Computed values

Formula & Space group & System & Method & Slip vector length [Å] \\
\hline
cubic RuTi & No. 221 & 1/2[11-1](112) slip & r2SCAN & 2.655 \\
cubic NiAl & No. 221 & 1/2[1-11](110) slip, biaxially compressed by 2% in the plane & r2SCAN & 2.431 \\
Sn & I41/amd & slip by [10-1] on (101) & r2SCAN & 6.693 \\
TiSi2 & Fddd & slip by 1/2[01-1] on (011), between atomic planes 2.08 Å apart, axes b < a < c & r2SCAN & 4.885 \\
cubic Ge & No. 227 & 1/2[110](001) slip, glide plane in the 1.42 Å interlayer gap & r2SCAN & 4.014 \\
HfN & Fm-3m & slip by 1/2[1-10] on (110), under 2% compressive biaxial strain in the plane & r2SCAN & 3.136 \\
W & Pm-3n & slip by [100] on (011), between atomic planes 0.89 Å apart & r2SCAN & 5.054 \\
hexagonal Re & No. 194 & 1/3[1-100](0001) slip & r2SCAN & 1.593 \\
hexagonal Mg & No. 194 & 1/3[-1-123](11-22) slip & r2SCAN & 6.059 \\
cubic IrAl & No. 221 & 1/2[11-1](112) slip & r2SCAN & 2.593 \\
cubic BAs & No. 216 & 1/2[1-10](111) slip, shuffle plane, 2% in-plane biaxial tension & r2SCAN & 3.451 \\
GaAs & P63mc & slip by 1/3[-12-10] on (10-10), between atomic planes 1.15 Å apart, between its closer planes & r2SCAN & 3.994 \\
orthorhombic Ag3Sn & No. 59 & [100](010) slip, interplanar spacing at the slip plane 2.40 Å, lattice parameters b < c < a & r2SCAN & 6.031 \\
cubic AlSb & No. 216 & 1/2[1-10](111) slip, shuffle plane, n-type with a carrier density of 2×10²⁰ cm⁻³ & r2SCAN & 4.368 \\
cubic Al & No. 225 & 1/2[1-10](111) slip & r2SCAN & 2.825 \\
hexagonal InAs & No. 186 & 1/3[-1-123](11-22) slip, glide plane in the 1.38 Å interlayer gap & r2SCAN & 8.293 \\